Compound & Case & Functional & Remark & Log10 of the rate constant of the reaction from the adsorbed state in s⁻¹ (250 °C) \\
\hline
amorphous SiO2 with 4.1 OH per nm² & reaction O-[C3H9Si]* + Mo(NMe2)4 → O-Mo(NMe2)3* + [C3H9Si]NMe2 (Mo(NMe2)4 = tetrakis(dimethylamido)molybdenum) at a full inhibitor layer of (dimethylamino)trimethylsilane (bound by SiMe3(NMe2) + H* → SiC3H9* + C2H7N; 2.8 per nm²), 1.45 nm² cell, gas at 10 Pa & transition-state theory on rev-vdW-DF2//r2SCAN+rVV10 & not checked against measurements; one patch of a glass that a learned potential made; the slab has a lower form; with estimated vibrations & -18.4 \\